Simulation summary

At the r²SCAN level, monoclinic O14PtSi2Sr8(100) (space group C2) (top layer O, then O and Sr) shows a surface energy of 1.0 J/m².

At the r²SCAN level, a (103)-oriented surface of tetragonal lanthanum rhodium silicide (LaRh2Si2) (space group I4/mmm) (top layer Rh, then Si) shows a surface energy of 1.4 J/m².

At the r²SCAN+rVV10 level, a (103)-oriented surface of orthorhombic scandium telluride (Sc2Te3) (space group Fddd) (top layer Sc2Te3, then Sc2Te3) shows a surface energy of 0.5 J/m².

According to r²SCAN, the (001) surface of YSnF7 (space group P21/c) (ending in F over F, F (out of SnF), Sn (out of SnF) and 2 F) has a surface energy of 0.7 J/m².

According to r²SCAN+U, monoclinic Fe3O8Si2(100) (space group P2_1/c) (top layer O, then FeSiO2) has a surface energy of 0.8 J/m².

At the r²SCAN level, the (103) surface of Ba3Sc2O6 (space group I4/mmm) (ending in Ba over 2 O) shows a surface energy of 1.0 J/m².

At the r²SCAN level, a (101)-oriented surface of tetragonal iron gallium silicide (Fe5Ga2Si) (space group I4/mmm) (top layer half a plane of Fe, then half a plane of Si, half a plane of Fe and Ga) shows a surface energy of 1.8 J/m².

According to r²SCAN, ABW-type LiZnPO4·H2O(010) (top layer LiO2H, then Zn) has a surface energy of 0.5 J/m².

At the r²SCAN level, a (100)-oriented surface of orthorhombic copper gallium oxide (CuGaO2) (space group Pna2_1) (top layer O, then Ga, O and Cu) shows a surface energy of 0.8 J/m².

At the r²SCAN+rVV10 level, monoclinic GdGeKS4(10-4) (space group P2_1) (top layer K (out of K2Gd2), then S, half a plane of K2Gd2, Ge, 3 S, S, 3 S, Ge, KGd2 (out of K2Gd2) and Ge) shows a surface energy of 0.4 J/m².

At the r²SCAN+U level, the (100) surface of BaMnF4 (space group Cmc21) (ending in BaMnF4 over BaMnF4) shows a surface energy of 0.6 J/m².

At the r²SCAN level, a (100)-oriented surface of cubic ScHfCoIr intermetallic (space group F-43m) (top layer half a plane of CoIr, then ScHf) shows a surface energy of 2.4 J/m².